When ZrIr$_2$Si$_2$ (space group I4/mmm, #139) is calculated with DFT-LDA, the formation energy per atom is -0.95 eV atom⁻¹. We ran r²SCAN on V4CrMn (space group P4/mmm) (+2.4% biaxial strain in the (100) plane) and found that its D(E) averaged from about 0.2 eV below to about 0.2 eV above E$_F$ is 0.822 states/eV per atom and its mean biaxial stress (tension positive) is 9.998 GPa.